DFT (PBE) predicts that trigonal Tl$_9$Sb$_2$AsS$_9$ (space group P3m1, No. 156) (+1% biaxial strain parallel to (11-20)) has a cell parameter a of 9.888 angstrom, a c-axis length of 7.626 angstrom, a D$_{calc}$ of 6.346 g/cc, a mean distance to the closest neighbouring atom of 2.680 angstrom, a minimum first-shell distance around As of 2.288 angstrom and a maximum first-shell bond length around arsenic of 2.291 angstrom.

DFT (PBEsol) gives a nanosheet of indium gallium selenide In$_5$GaSe$_6$ a cell parameter a of 6.848 angstrom, a mean distance to the closest neighbouring atom of 2.577 angstrom and a thickness t measured between outermost atomic centres of 5.244 angstrom.

DFT (r2SCAN) gives orthorhombic Ta$_2$NbW$_3$ intermetallic (space group Cmmm, No. 65) (-2% biaxial strain parallel to (001)) a cell parameter a of 3.161 angstrom, a unit-cell parameter b of 4.506 angstrom, a c-axis length of 13.95 angstrom, a D$_{calc}$ of 16.82 g/cc, a mean distance to the closest neighbouring atom of 2.752 angstrom and a minimum first-shell distance around Ta of 2.752 angstrom.

DFT (r2SCAN) gives TiVN2 (space group Pmm2) (-1% biaxial strain in the (010) plane) a cell parameter a of 2.636 angstrom, a unit-cell parameter b of 2.832 angstrom, a c-axis length of 4.828 angstrom, a D$_{calc}$ of 5.842 g/cc, a mean distance to the closest neighbouring atom of 2.070 angstrom and a minimum first-shell distance around V of 2.045 angstrom.

DFT (LDA) gives trigonal Ge$_3$C (space group P3m1, No. 156) (at 12 GPa) a cell parameter a of 3.433 angstrom, a c-axis length of 11.76 angstrom, a D$_{calc}$ of 6.362 g/cc, a mean distance to the closest neighbouring atom of 2.072 angstrom, a minimum first-shell distance around C of 1.936 angstrom and a maximum first-shell bond length around carbon of 2.056 angstrom.

DFT (PBEsol) gives beta-Si$_3$N$_4$ (uniaxial [0001] strain of +1%) a cell parameter a of 7.613 angstrom, a c-axis length of 2.940 angstrom, a D$_{calc}$ of 3.157 g/cc, a mean distance to the closest neighbouring atom of 1.737 angstrom, a minimum first-shell distance around Si of 1.734 angstrom and a maximum first-shell bond length around silicon of 1.748 angstrom. As measured, unstrained Si3N4 (hexagonal, P63/m) has a = 7.608, c = 2.911 Å (298 K, hexagonal form with the shorter c axis). As measured, unstrained Si3N4 (β, P63/m) has a density of 3.1 g/cm³ (ceramic, hot-pressed).

DFT (r2SCAN) predicts that Ba2SrTi3O9 (space group Amm2) has a cell parameter a of 3.955 angstrom, a unit-cell parameter b of 16.92 angstrom, a c-axis length of 5.663 angstrom, a D$_{calc}$ of 5.694 g/cc, a mean distance to the closest neighbouring atom of 2.075 angstrom and a minimum first-shell distance around Sr of 2.706 angstrom.

PBE+D3(BJ) gives Mo2 Re1 S8 W1 (space group P3m1, no. 156) (biaxially strained by +2.25% in the (0001) plane) a cell parameter a of 3.218 angstrom, a c-axis length of 23.80 angstrom, a D$_{calc}$ of 6.366 g/cc, a mean distance to the closest neighbouring atom of 2.410 angstrom, a minimum first-shell distance around Mo of 2.415 angstrom and a maximum first-shell bond length around molybdenum of 2.416 angstrom.

PBE+U predicts that FeMn2F10 (space group Pc) has a cell parameter a of 5.249 angstrom, a unit-cell parameter b of 9.742 angstrom, a c-axis length of 7.367 angstrom and a lattice angle β of the conventional cell of 106.5 °.

DFT (PBE) gives rhombohedral ruthenium cobalt silicide RuCo$_3$Si$_8$ (space group R-3m, No. 166) a cell parameter a of 3.788 angstrom, a c-axis length of 38.79 angstrom, a D$_{calc}$ of 5.193 g/cc, a mean distance to the closest neighbouring atom of 2.313 angstrom, a minimum first-shell distance around Co of 2.262 angstrom and a maximum first-shell bond length around cobalt of 2.336 angstrom.

DFT (PBEsol) gives orthorhombic ordered Zr$_{0.5}$Ti$_{0.5}$O$_2$ (space group Pmc2$_1$, No. 26) a cell parameter a of 3.853 angstrom, a unit-cell parameter b of 9.360 angstrom, a c-axis length of 6.124 angstrom, a D$_{calc}$ of 3.054 g/cc and a mean distance to the closest neighbouring atom of 1.894 angstrom. Experiment gives Zr0.5Ti0.5O2 (orthorhombic, Pbcn) a density of 5.15 g/cm³ (theoretical density from unit cell).

PBE+D3(BJ) predicts that trigonal LiHgB$_2$C$_2$ (space group P-3m1, No. 164) has a cell parameter a of 2.754 angstrom, a c-axis length of 9.345 angstrom, a D$_{calc}$ of 6.847 g/cc, a mean distance to the closest neighbouring atom of 1.907 angstrom, a minimum first-shell distance around Hg of 2.754 angstrom and a maximum first-shell bond length around mercury of 2.754 angstrom.